DFT (PBEsol) run on Ag4 Al2 Gd1 Y5 (I4/mmm) finished: formation energy = -0.4 eV/atom